Computed values

Task: estimate the r2SCAN+rVV10 result for the (112) facet of HgAg2SiTe4 (I-42m) (Te termination above Ag2HgSi and, on the other side, 2 Te termination above Te).
Answer: averaged surface energy E_surf 0.44 J/m2 and mean surface stress (fxx + fyy)/2 (tension positive) -0.1 N/m

Q: What does r²SCAN give for the (101) facet of Pd2HoGe2 (I4/mmm) (a half-occupied layer of Ho termination above Pd)?
A: The displacement of surface holmium atoms away from the middle of the slab is -0.52 Å.

Task: estimate the r2SCAN+rVV10 result for Ag2BiTe3 (P21/m).
Answer: calculated band-gap energy 0.00 eV

Q: What does r²SCAN give for the (111) facet of fluorite-type mercury(II) fluoride (F termination above Hg)?
A: The calculated electronic band gap of the surface is 1.29 eV.

Task: estimate the r2SCAN+rVV10 with HSE06 band edges result for germanium replacing arsenic (GeAs) in Ba3Si2As4 (C2/c) (8f site, fractional coordinates 0.25, 0.2, 0.29).
Answer: number of unpaired electrons (q = +1) 0.00, number of unpaired electrons (q = 0) 1 and number of unpaired electrons (q = -1) 0.00

Q: What does r2SCAN+rVV10 give for a neutral missing hydrogen atom (VH) in C17H15CdNO6 (C2/c) (8f site at (0.14, 0.41, 0.91), H-rich conditions)?
A: The ΔEf is 2.06 eV.

Q: What does r²SCAN give for the (11-3) facet of Zn2TeS (Cm) (Zn2TeS termination above Zn2TeS)?
A: The averaged surface energy E_surf is 0.35 J/m2 and the mean surface stress (fxx + fyy)/2 (tension positive) is 0.3 N/m.

Task: estimate the HSE result for the gallium-copper pair (Ga_Si–Cu_i) in α-quartz silicon dioxide.
Answer: metastable acceptor ionization energy (0/-) 7.51 eV and metastable acceptor level (0/-) below Ec 0.27 eV

Q: What does r2SCAN+rVV10 give for the (110) facet of α-selenium(IV) oxide (a half-occupied layer of O termination above a half-occupied layer of Se, a half-occupied layer of O, a half-occupied layer of Se, 2 O, a half-occupied layer of O and Se, from the bulk band edges)?
A: The valence band maximum below the vacuum level is 8.50 eV.

Q: What does r2SCAN with HSE06 band edges give for In2Cu2SeS3 (C2)?
A: The p-type doping limit above the VBM is -0.15 eV and the n-type Fermi-level limit below the conduction band edge is -0.23 eV.

Q: What does r2SCAN with HSE06 band edges give for a sulfur interstitial (S_i) in Ca5SrS6 (C2/m)?
A: The number of unpaired electrons (q = +1) is 1, the number of unpaired electrons (q = 0) is 0.00 and the number of unpaired electrons (q = -2) is 0.00.

Task: estimate the r²SCAN result for a neutral missing aluminum atom (VAl) in Al11Mn4 (P-1) (2i site at (0.07, 0.84, 0.32), Al-rich conditions).
Answer: unrelaxed defect formation energy 1.64 eV and change in net magnetic moment -1.5 Bohr magnetons

Task: estimate the r²SCAN result for a dilute La solute on Zr's site in AlB2-type ZrB2 (P6/mmm).
Answer: solution energy referenced to the solute chemical potential at saturation 2.56 eV and volume change 11.7 Å³ per solute atom

Q: What does r²SCAN give for the (210) surface of Ti3NbN4 (Pm-3m) (ending in TiNbN2 over Ti2N2)?
A: The work function φ is 2.95 eV.

Task: estimate the r2SCAN+rVV10 with HSE06 band edges result for Li on Sr's site in Sr4BiI5 (C2/m) (site 4i at 0.5 0 0.76) (remark: further charges may be stable).
Answer: acceptor ionization energy (0/-) 0.56 eV and acceptor level (0/-) below Ec 1.42 eV

Q: What does r²SCAN give for the (11-1) surface of SrP2 (P21/c) (ending in P over P, Sr and P)?
A: The surface formation energy is 0.70 J/m2.